Calculated properties

Compound  Symmetry  System  Method  Calculated bandgap [eV]  observed
Ti2Ru4NiAl3  P4mm  -  DFT (r2SCAN)  0.00  -
Sn$_3$S$_4$Se$_2$  P3m1  -  GW (G₀W₀@HSE06)  1.91  -
SrBeSbH  P3m1  -1.5% uniaxial strain along [0001]  hybrid DFT (HSE06)  2.00  -
Nd2Ni2Ga  Immm  -  hybrid DFT (HSE06)  0.00  -
BaP₂SrZn  Cmc2₁  -  hybrid DFT (HSE06)  1.34  -
GaAs (gallium(III) arsenide)  P4$_2$/mnm  -  GW (G₀W₀@HSE06)  1.43  GaAs (cubic, F-43m): band gap = 1.4 eV (298 K)
zinc-blende ZnS  -  +1% biaxial strain in the (111) plane, other dimensions held  DFT (LDA)  2.22  unstrained ZnS (cubic, F-43m): band gap = 3.8 eV (single crystal)
InAl4P5  Imm2  +4.5% shear strain between [100] and [001]  r2SCANh  2.11  -
post-perovskite CaPtO$_3$  -  -  DD-r2SCANH  3.29  -
NaTl$_2$NbSe$_4$  I$\bar{4}$2m  -  vdW-DF-cx  1.70  -
Zr3SSe5  P3m1  at 2 GPa  HSE06+D3(BJ)  0.78  -
PbZn4S3Se2  C2/m  -  r2SCAN0+SOC  1.40  -
AuNCO  Cmcm  -  hybrid DFT (HSE06)  2.17  -
LaNiIn$_2$Si  Imm2  -  HISS  0.00  -
InGaAl₂N₄  P4̄2m, No. 111  -  DFT (LDA)  2.07  -
Ru$_7$Ir  Cmm2  -  HISS  0.00  -
Ge$_5$Si  I$\bar{4}$m2  +1.6% biaxial strain in the (001) plane, other dimensions held  rSCAN  0.47  -
Be$_3$ZnSe$_4$  P$\bar{4}$3m  at 7.5 GPa  LAK  3.40  -
Mg$_6$HfO$_8$  Fm$\bar{3}$m  on the lattice of Mg6GeO8  DD-RSH-CAM+SOC  8.82  -
Cs$_2$TiTeO$_6$  Fm$\bar{3}$m  -  DD-r2SCANH  2.05  -
Ca4Zn2NiRu3  Cm  -  HISS  0.00  -
Mg$_6$SO$_3$Se$_2$  P1  +3% biaxial strain in the (100) plane  DD-RSH-CAM  3.34  -
V$_5$RhGa$_2$  P$\bar{4}$m2  -  hybrid DFT (HSE06)  0.00  -
zinc-blende gallium(III) nitride  F$\bar{4}$3m  +0.75% uniaxial strain along [111]  revPBE0  3.67  unstrained GaN (cubic, F-43m): band gap = 3.3 eV
TaV$_2$C  Cmcm  -  hybrid DFT (HSE06)  0.00  -
TiWCN  Pmn21  -  HSEsol  0.00  -
InGa$_3$As$_4$  Pm  on the lattice of InGa3P4  hybrid DFT (HSE06)  1.37  In0.25Ga0.75As (alloy, F-43m): band gap = 1.18 eV (film, strained on GaAs, optical measurement)
FeAu$_3$  Pmmn  on the lattice of TaAu3  hybrid DFT (HSE06)  0.00  -
InAlTe$_2$  R$\bar{3}$m  -  hybrid DFT (HSE06)  0.00  -
Ca$_2$LaCu  P4mm  -  hybrid DFT (HSE06)  0.00  -
Na$_4$BaP$_2$  R$\bar{3}$m  -  DD-r2SCANH  2.02  -
Rb$_2$LiRhBr$_6$  P$\bar{3}$m1  +1% uniaxial strain along [11-20]  hybrid DFT (HSE06)  2.79  -